According to r2SCAN+rVV10, HgSnS (P21/m, no. 11) has a bulk modulus of 19 GPa.